| Formula | Space group | System | Functional | Remark | Result |
|---|---|---|---|---|---|
| amorphous In-Ga-Zn oxide (In:Ga:Zn = 1:1:4) | - | Ga atom (bonded to 4 O at 1.81 to 1.89 Å) (the lower in coupling of 2 such), defect-free, quenched sample 5 | LAK on r2SCAN geometries | such values missed their lab check; a learned potential made the glass | quadrupole interaction constant C_Q of the ⁷¹Ga nucleus -12.7 MHz |
| fluorinated monoclinic ZrO2(-111), with 18.0 F per nm² | - | reaction Zr(PEt3)* + PEt3(g) → Zr(PEt3)2* at a top Zr atom (originally bonded to 6 F; already out on the surface, 6.4 Å from its lattice site), in a rebuilt form of the surface, 1.33 nm² cell | r2SCAN+rVV10 | not checked against measurements; a state may be metastable; crowded by its periodic images; the surface has many rebuilt forms, and lower ones may exist; the surface is metastable, as it has a lower form | ΔE<sub>uptake</sub> of the ligand -1.61 eV |
| amorphous Al<sub>2</sub>O<sub>3</sub> on the (-201) surface of β-Ga<sub>2</sub>O<sub>3</sub> | - | O vacancy with added H (charge +3; 1.6 Å into the amorphous Al2O3 from the interface; nearest its centre are H at 0.0 Å, O at 1.0 Å and O at 1.7 Å) in a stack | PBEsol on HSE06 geometries | atoms' shifts narrowly missed their lab check; one small model of the interface; the glass has partly ordered; includes a wider rearrangement of the stack; atoms move off their sites; the passivant doesn't stay bonded at the defect | defect-induced O 1s BE shift without final-state effects (one atom 2.9 Å from the defect center, lower signed value of the 2 site types there) 0.28 eV; initial-state O 1s core-level shift (CLS) in binding energy due to the defect for a single atom at 2.9 Å from its centre (higher in value of 2 inequivalent sites there) 0.85 eV; defect-induced O 1s BE shift in the initial-state approximation (one atom, 3.0 Å from the defect center) 0.25 eV; defect-induced Al 2p BE shift in the initial-state approximation (one atom, 3.1 Å from the defect center) 0.21 eV; defect-induced Al 2p BE shift in the initial-state approximation (one atom, 3.3 Å from the defect center) 0.88 eV; defect-induced O 1s BE shift in the initial-state approximation (one atom, 3.3 Å from the defect center) 0.61 eV |
| bare monoclinic HfO2(-111) | - | F atom (in F5W; bonded to W; 1.9 Å above the adsorbate-free surface's top heavy atom; one of 2 alike) of the adsorbed product of the step WF6 → WF5* + F*, coverage 0.76 per nm² | r2SCAN ΔSCF on r2SCAN+rVV10 geometries | not checked against measurements; the product may have lower forms; less sure, as electrons probably drifted into a level that the hole pulls down | F 1s core-electron binding energy shift (ΔCEBE) relative to F bound to W in an isolated WF<sub>6</sub> molecule -2.82 eV; screening contribution to the F 1s binding energy shift with respect to F bound to W in gaseous WF<sub>6</sub> -1.52 eV |
| amorphous In-Ga-Zn-O (In:Ga:Zn = 3:1:2) | - | Zn atom (bonded to 4 O; 2.92 Å from the defect) at interstitial H (charge -1; as H on metal; nearest metals In at 1.8 Å, Zn at 2.0 Å, Ga at 2.7 Å, In at 2.8 Å and Zn at 2.9 Å) | LAK on r2SCAN geometries | such values missed their lab check; a learned potential made the glass; usually not the lowest form at this charge; includes a lasting rearrangement of the glass; the sign means little, as η is near 1 | C_Q (e²qQ/h) of ⁶⁷Zn -21.6 MHz |
| a shorted capacitor of polar (Pca21) Hf0.5Zr0.5O2 (001) between W(110) electrodes | - | 8 cation planes thick, ordered alloy, bcc W strained to fit the film, abrupt single-domain model, polarization counted from cubic fluorite, polarized from bottom to top, with one added H atom between cation planes 1 and 2 from the bottom, one per 79 Å², neutral cell | r2SCAN+rVV10 | not checked against measurements | energy to add one H relative to H<sub>2</sub> at 0 K, uncorrected 0.95 eV; Bader electron transfer from the defect to the bottom electrode atoms 0.21; Bader electron transfer from the defect to the top electrode atoms 0.03; Bader charge of the added H 0.61 e |
| NH<sub>2</sub> adsorbed on a bare TiC(100) slab | - | coverage 0.82 × 10¹⁴ cm⁻², molecular state | rev-vdW-DF2 | - | d<sub>min</sub>(N_ads-Ti_surf) 2.17 angstrom |
| wurtzite GaN | P6<sub>3</sub>mc, No. 186 | N<sub>i</sub>-Sc<sub>Ga</sub> associate, charge -1, C1 symmetry, atom: the defect's N, with 1 N, 2 Ga and 1 Sc as neighbours | DFT (r2SCAN) | the structure may be metastable in r2SCAN | Einstein wavenumber ν̃_E in the stiffest direction with the remaining atoms held fixed 954 cm^-1; Einstein wavenumber along the intermediate principal axis (all other atoms fixed) 629 cm^-1; single-atom vibrational frequency in the softest direction with all other atoms frozen 386 cm^-1 |
| rock-salt MgO | - | V<sub>O</sub>-Ti<sub>Mg</sub> associate, charge +1, spin 1/2, about C2v symmetry, nucleus: Ti with 5 O at 2.01 to 2.13 Å, part of the defect and with the most spin | DD-PBE0 on HSE06 geometries | not checked against measurements | ⁴⁷Ti QCC 22.8 MHz |
| Ba/Nb co-doped tetragonal ZrO<sub>2</sub> (P42/nmc) with 6.25% Ba and 12.5% Nb on the cation sites | - | zero stress, one Zr<sub>26</sub>Nb<sub>4</sub>Ba<sub>2</sub>O<sub>64</sub> special quasirandom structure (SQS) | HSE06 on r2SCAN+rVV10 geometries | the same calculation in r2SCAN+rVV10 missed its lab check; the tetragonal cell is distorted, and is tetragonal only on average | ΔE vs. Pca2_1 -20.5 meV per formula unit |
| β-Si3N4 | P63/m | P on Si's site next to interstitial O, net spin 0 μB at charge +1 and 1 μB at charge 0, in a metastable form at charge +1 | DFT (r2SCAN) | it has rearranged away from the named sites; the pair isn't bound at some charges; one charge would lose its carrier to a band | configuration-coordinate difference ΔQ between the q = +1 and q = 0 equilibrium geometries 3.88 amu^½ Å; largest single-atom relaxation between charge states +1 and 0 0.72 angstrom |
| wurtzite ZnO with Sc on 8.33% of the cation sites and compensating vacancies on 4.17% of the cation sites | - | stress-free, one quasi-random Zn42Sc4O48 cell | DFT (r2SCAN) | the same calculation in r2SCAN+rVV10 missed its lab check | ε<sub>∞</sub>,⊥ 4.08; ε<sub>zz</sub>^∞ (z ∥ c) 4.13 |
| product complex for the gas-phase ligand-exchange reaction IrCl3 + SiH2Cl2 → IrHCl2 + SiHCl3 | - | triplet | ωB97X-D3(BJ) | - | entropy relative to the separated reactants at 298 K and 1 bar -164.7 J/(mol K); Ir–Cl distance for the extra bond between the two reactants 2.73 angstrom; Ir–Cl Mayer BO (additional inter-reactant bond) 0.19; sum of Hirshfeld charges on the atoms of the first reactant -0.25 e; excess of spin-up over spin-down electrons on the first reactant's atoms 1.89 |
| bixbyite In<sub>2</sub>O<sub>3</sub> | - | V<sub>O</sub>-Hf<sub>In</sub> associate, 6-coordinate In site, mean In–O bond length 2.19 Å, spin-only moments 0 μB (charge +3) and 1 μB (charge +2) | DD-r2SCAN | the pair isn't bound at some charges; from an extrapolated curve; such barriers missed their lab check, and real ones can be far lower | electron capture barrier E<sub>b</sub> (classical, CCD, initial charge state q = +3) 0.00 eV; electron capture barrier from Marcus theory (initial charge state +3) 0.01 eV |
| HF<sub>2</sub>⁻-mediated Si–N bond breaking in the SiF<sub>3</sub>-N(SiH<sub>3</sub>)<sub>2</sub> cluster model of silicon nitride in water | - | 6 additional explicit H₂O, etchant at 1 mol L⁻¹, associative reaction path | r2SCAN-D4/SMD//B3LYP-D4 | this method missed its lab check; no saddle was found, so a constrained structure stands in for it | Gibbs free energy of the first transition state (Si-F bond formation) relative to the separated reactants at 25 °C 39.2 kJ mol⁻¹ |
| clean (10-10) facet of AlN | - | ordered monolayer of the amine C12H27N (R-NH2 → RNH2*, R = dodecyl) | BEEF-vdW on rev-vdW-DF2 geometries | this kind of calculation missed its lab check; at one density or more, protons moved, so the layer isn't quite the equation's product | molecular areal density of lowest energy per molecule (candidates 2.59, 3.24 and 4.32) 2.59 molecules/nm² |
| the gas-phase dissociation SeH(OSiMe3) → Se(OSiMe3) + H | - | - | CCSD(T)//ωB97X-D3(BJ) | not checked against measurements | bond dissociation energy D_0 2.98 eV |
| monoclinic ZrO<sub>2</sub> | - | N<sub>O</sub> center, charge +2, at a 3-fold site of O, C1 symmetry, atom: the defect's N, with 1 O and 2 Zr as neighbours | DFT (r2SCAN) | - | Einstein wavenumber ν̃_E in the stiffest direction with the remaining atoms held fixed 773 cm^-1; Einstein wavenumber along the intermediate principal axis (all other atoms fixed) 564 cm^-1; single-atom vibrational frequency in the softest direction with all other atoms frozen 328 cm^-1 |
| 4H-SiC | P63mc | Cl on C's site next to interstitial O, 4H polytype, charge 0, Cs symmetry, atom: the defect's O, with 3 Si as neighbours | DFT (r2SCAN) | - | on-site IFC along the stiffest principal axis (rest of the lattice fixed) 45.8 eV/Å²; on-site force constant along the intermediate principal axis (all other atoms fixed) 17.3 eV/Å²; minimum principal value of the onsite force-constant tensor Φ<sub>ii</sub> (all other atoms clamped) 8.91 eV/Å² |
| zinc-blende InSb | - | K<sub>i</sub> center | hybrid DFT (HSE06) | a lower state may be missing; this method missed its lab check | highest stable defect charge state 1 e; q<sub>min</sub> (lowest stable charge state) 0.00 e |
| Si dangling bond (backed by two Si and one O) with added OH near the interface of SiO2 on Si0.75Ge0.25(001) strained to Si | - | depth in Si<sub>0.75</sub>Ge<sub>0.25</sub> = 0.8 Å, relative to interface 2 | DFT (r2SCAN) | one site in one model; shallow levels aren't counted; a lower structure may be missing | stable charge from the valence band maximum to the conduction band minimum of Si<sub>0.75</sub>Ge<sub>0.25</sub> 0.00 e |
| the reaction Ru(acac)2(CO)2* → Ru(acac)2(CO)* + CO* on Al-terminated RuAl(100) precovered with 14.9 Al per nm² | - | 1.61 nm² cell, acac: acetylacetonate | optB88-vdW//rev-vdW-DF2 | the same calculation in rev-vdW-DF2 missed its lab check on clean surfaces' barriers; the layer is metastable; the clean surface was searched harder than the layer; it binds differently on the clean surface | ΔE<sub>TS</sub> relative to the clean surface (gas-phase reference for both) 1.59 eV |
| amorphous SiO<sub>2</sub> on an amorphous InGaZnO<sub>4</sub> substrate | - | O atom (bonded to 1 Si at 1.68 Å and 2 In at 2.11 to 2.29 Å; 2.8 Å from the defect's centre; 0.3 Å into the amorphous SiO2 from the interface) at an O vacancy with added Cl (charge +1; 1.5 Å into the amorphous InGaZnO4 from the interface) in a stack | HSE06 ΔSCF | atoms' shifts narrowly missed their lab check; one small model of the interface | E<sub>B</sub>(O 1s, with defect) − E<sub>B</sub>(O 1s, same atom without defect) 0.76 eV |
| B1 PbSe | - | Cu<sub>i</sub> center, using elemental reference phases for the atomic chemical potentials | r2SCAN+rVV10 with HSE06 band edges | a lower state may be missing; not checked against measurements | midgap formation energy 0.87 eV; equilibrium charge state for a mid-gap Fermi level 1 e |
| amorphous In-Ga-Zn-O (In:Ga:Zn = 2:3:1) | - | O atom (neighbours Ga at 1.83 Å (which has 5 O), Ga at 1.96 Å (5 O), In at 2.26 Å (5 O)), quenched configuration 1, free of defects, after an energy-lowering rearrangement, broadening width 1 eV, measured ZnO peak used as the energy calibration standard | r2SCAN with a full core hole | not checked against measurements; a learned potential made the glass | O K-edge XANES peak height (absolute cross section, peak 1 of 2) 1.01 Mb; σ<sub>peak</sub> (O K-edge, 2nd of 2 peaks) 1.28 Mb |
| monolayer SnSe2 on a polar monolayer of α-In2Se3-type Al2Se3 | - | 1×1 on 1×1 cells, the polar layer strained to fit, the polar layer's dipole away from SnSe2, which lies on its sixfold side | rev-vdW-DF2 | not checked against measurements | absolute VBM position (referenced to the vacuum above) -6.167 eV; CBM vs. vacuum (top surface) -5.440 eV |
| the reaction SiH3Cl* → SiH3* + Cl* on Si-terminated PtSi(011) (axes b < a < c) precovered with 17.7 Pt per nm² | - | 1.58 nm² cell | harmonic transition-state theory on rev-vdW-DF2 | this method missed its lab check on clean surfaces' barriers; an adsorbed state may be short-lived; it may split as it lands; the path may rise further; only an estimate, as no saddle converged; further bonds break past the saddle | log10(k<sub>f</sub>/s⁻¹) at 200 °C 12.4; log10(k<sub>f</sub>/s⁻¹) at 300 °C 12.3; log10(k<sub>f</sub>/s⁻¹) at 400 °C 12.3 |
| hydroxylated wurtzite ZnO (10-10) with terminal OH, bridging OH and H<sub>2</sub>O densities of 3.0, 3.0 and 3.0 nm⁻² respectively | - | reaction O-H* + BCl3 → O-BCl2* + HCl (first ligand exchange), surface supercell of 1.34 nm² | RPBE//r2SCAN+rVV10 | not checked against measurements; other bonds change too | energy of adsorption before reaction, with negative values for bound states -0.60 eV; reaction energy from separated reactants to separated products -0.27 eV |
| α-quartz SiO<sub>2</sub> | P3<sub>2</sub>21, No. 154 | O<sub>i</sub>-S<sub>O</sub> associate, charge +1, spin 1/2, about C1 symmetry, nucleus: O with 2 Si at 1.61 to 1.62 Å, 3.2 Å from the atom with the most spin | r2SCAN on HSE06 geometries | in a test radical the isotropic part was over 25% off the all-electron value | ¹⁷O Fermi contact term -8.81 MHz; electron–nuclear dipolar coupling constant T for ¹⁷O (A∥ = A<sub>iso</sub> + 2T) -2.43 MHz |
| Si | Fd-3m, No. 227 | As substituting for Si at an undissociated 60° dislocation, Burgers vector 1/2⟨110⟩, line along ⟨110⟩, glide plane (111), core structure: glide set, with a 5/7 ring and its core atoms paired along the line, one defect per 15.4 Å of line | dielectric-dependent r2SCAN hybrid on r2SCAN geometries | the same calculation in r2SCAN missed its lab check | segregation energy to the dislocation for charge state +1, sign chosen so that positive means attraction 0.29 eV |
| the reaction HCl* → Cl* + H* on Si-terminated tetragonal WSi2(112) precovered with 8.0 Cl per nm² | - | 1.24 nm² cell | optB88-vdW//rev-vdW-DF2 | the same calculation in rev-vdW-DF2 missed its lab check on clean surfaces' barriers; the layer has a lower arrangement that the search missed; the surface itself rearranges; counts from the reactant's rearranged layer; may include a further rebuilding of the surface | E<sub>TS</sub> relative to the gas-phase reactant 0.33 eV; ΔE<sub>TS</sub> relative to the clean surface (gas-phase reference for both) 0.38 eV |
| amorphous GeSe2 | - | reaction Se-Se + H2 → Se-H + H-Se of one molecule with one Se-Se bond, at one 2.34 Å bond picked as typical, with the attacked Se bonded to 1 Se and 1 Ge, and the leaving Se to 1 Se and 1 Ge at an angle of 102° to the bond | PBE0-D3(BJ) on r2SCAN+rVV10 geometries | a learned potential made the glass | calculated gamma-point energy gap of the simulation cell before exposure to the molecule 2.03 eV; calculated band gap E<sub>g</sub> of the simulation cell (Γ point, pre-reactive complex) 2.03 eV; calculated transition-state band gap at Γ 1.70 eV; calculated supercell band gap at Γ in the product state 1.96 eV |